crystal  space group  case  theory  result
Ti4B2C2O  P63/mmc  -  r2SCAN  phonon-limited resistivity at 300 K along the best direction in r2SCAN 27.89 μΩ cm
ullmannite-type BiIrSe  -  -  r2SCAN  formation energy -0.32 eV per atom
chalcopyrite MgGeSb₂  -  (101) face  r2SCAN  surface energy 0.56 J/m²
O6 Ru1 Sb2  P4₂/mnm, no. 136  -  r2SCAN  shear modulus 86 GPa; Young's modulus 225 GPa
ordered W₀.₇₅Mo₀.₂₅Se₂  P-6m2, no. 187  -  DD-r2SCANH with spin-orbit coupling  excess of the least direct gap over the band gap by DD-r2SCANH 0.24 eV
Fe3Pd  Pm-3n  -  r2SCAN  density 8.71 g/cm³; cohesive energy 4.53 eV/atom; states at Fermi level 0.59 per eV per atom
BiTeI  R-3m  temperature: 600, bands: hse06, carriers: electrons, doping: 19  AMSET without the carriers' screening of phonons (r2SCAN's bands fitted to HSE06's, with spin-orbit coupling)  mobility of electrons at 600 K by AMSET 26 cm²/(V s); mobility of electrons at 600 K by AMSET along the second-best axis 38 cm²/(V s); share of polar phonons in the pure crystal's scattering of electrons at 600 K 94 %; rate at which polar phonons scatter electrons in the pure crystal at 600 K 173.0 per ps; mobility with 10¹⁹ electrons per cm³ at 600 K by AMSET 24 cm²/(V s); conductivity with 10¹⁹ electrons per cm³ at 600 K by AMSET 38 S/cm
ordered In₀.₅Al₀.₅S  Cc, no. 9  -  r2SCAN+rVV10  shear modulus 12 GPa; Young's modulus 31 GPa